Computed values

According to r2SCAN meta-GGA, a neutral interstitial H atom in Ge9Si (space group #82) (40-atom cell, Si-rich) (remark: doubtful) has a ΔEf of 1.60 eV.
According to r2SCAN meta-GGA, a neutral Ga vacancy (site 4 of 4) in Ga8P7As (space group R3) (32-atom cell, from the pure elements) has a ΔEf of 3.11 eV.
At the SG4 level, a neutral Hf-on-Mg antisite in MgHfPtZn (space group #216) (32-atom cell, from the pure elements) (remark: doubtful: it includes the strain energy of another functional's geometry) shows a ΔEf of -0.01 eV.
According to rev-vdW-DF2, a neutral Se vacancy (site 1 of 6) in HfSnSSe3 (space group #156) (36-atom cell, from the pure elements) (remark: doubtful: it includes the strain energy of another functional's geometry) has a ΔEf of 0.96 eV.
According to HSE06 hybrid DFT, a neutral Mg interstitial in Ti6Rh7Al16 (space group Fm-3m) (29-atom cell, from the pure elements) (remark: doubtful: it includes the strain energy of another functional's geometry) has a ΔEf of 0.28 eV.
At the PET-OMat-S (machine-learned potential) level, a neutral Ti-on-Cu antisite in TiCuAl6 (space group #123) (32-atom cell, from the pure elements) shows a ΔEf of -1.46 eV.
At the HSE06 hybrid DFT level, a neutral Pt vacancy (site 1 of 4) in Pt4S5Te3 (space group Pm) (24-atom cell, from the pure elements) (remark: doubtful: it includes the strain energy of another functional's geometry) shows a ΔEf of 3.57 eV.
According to r2SCAN meta-GGA, a neutral As-on-Al antisite (site 8 of 8) in Al8PAs5Sb2 (space group #8) (48-atom cell, from the pure elements) has a ΔEf of 1.82 eV.
At the DFT (PBEsol) level, a neutral K vacancy (site 2 of 2) in K2NaTlI4 (space group #10) (32-atom cell, from the pure elements) shows a ΔEf of 3.60 eV.
According to r2SCAN meta-GGA, a neutral C vacancy (next to 3 Si and 1 Sn) in SnSi5C2Ge4 (space group #1) (24-atom cell, from the pure elements) has a ΔEf of -1.85 eV.
At the DFT (PBEsol) level, a neutral Se vacancy (site 5 of 5) in Cs2PSe5 (space group #2) (32-atom cell, from the pure elements) shows a ΔEf of 0.30 eV.
According to HSE06 hybrid DFT, a neutral B vacancy (site 3 of 4) in B4P3As (space group #156) (32-atom cell, from the pure elements) (remark: doubtful: it includes the strain energy of another functional's geometry) has a ΔEf of 2.75 eV.
According to PBEsol+D3, a neutral Ag-on-Ga antisite (site 1 of 2) in NaAgGa2S4 (space group #82) (32-atom cell, from the pure elements) (remark: doubtful: it includes the strain energy of another functional's geometry) has a ΔEf of 3.76 eV.
According to r²SCAN+rVV10, a neutral Sb interstitial in Zr5Sb3 (space group P63/mcm) (48-atom cell, Sb-rich) (remark: doubtful: it includes the strain energy of another functional's geometry) has a ΔEf of -1.82 eV.
At the r2SCAN meta-GGA level, a neutral interstitial H atom in HfWRuC (space group #187) (32-atom cell, from the pure elements) shows a ΔEf of -0.46 eV.
According to SG4, neutral interstitial Bi in Bi (space group #194) (32-atom cell, from the pure elements) (remark: doubtful: it includes the strain energy of another functional's geometry) has a ΔEf of 0.22 eV.